First-principles data

ZrSc4O (100) surface [No. 15], Sc termination above Zr | r²SCAN | workfunction: 3.3 eV
ordered Ba0.5Sr0.5As3 (110) surface [No. 8], a half-occupied layer of As termination above Ba | r²SCAN+rVV10 | workfunction: 3.0 eV
LaPtGe [I41md], (001) surface, ending in La over Ge | r²SCAN | workfunction: 2.5 eV
Zr6C2O3N (001) surface [No. 12], 3 Zr termination above C2N | r²SCAN | workfunction: 4.4 eV